DFT results

According to hybrid DFT (HSE06), Al5PSb4 (space group R3m) (+0.5% biaxial strain in the (0001) plane) has a computed energy band gap of 0.92 eV.
At the DFT (LDA) level, Cu6ZnO8 (space group #225) (-0.5% uniaxial strain along [111]) shows a N(E) within ~0.4 eV of E_F of 0.471 states/eV per atom.
At the DFT-PBEsol level, Fe2Rh3Pt2 (space group C2/m) (remark: not the ground state) shows a volume of 13.5 Å^3/atom.
At the DFT (r2SCAN) level, Cr2TiTa2C5 (space group #160) (remark: doubtful) shows a volume of 10.2 Å^3/atom.